Task: estimate the r2SCAN result for interstitial N in HfZrO4 (space group Pc) (net spin 1 μB at charge +4 and 0 μB at charge +3, in a metastable form at charge +3) (remark: one charge is never the lowest (negative U); one charge would lose its carrier to a band; from an extrapolated curve; such values missed their lab check).
Answer: E(q = +4, R$_{eq}$ of q = +3) − E(q = +4, R$_{eq}$ of q = +4) 1.31 eV and HR factor, q = +4, starting at the q = +3 geometry 35